First-principles data

compound & system & functional & remark & standard deviation over sites beside voids of the formation energy (charge 0, as two hydroxyls) [eV] \\
\hline
one added water molecule (whole or as two hydroxyls) in amorphous In-Zn oxide (In:Zn = 1:3) & Fermi level at the conduction band minimum, against water vapour & DD-PBE0 & a learned potential made the glass; not checked against measurements, and a related check on crystals missed; without dispersion & 0.31 \\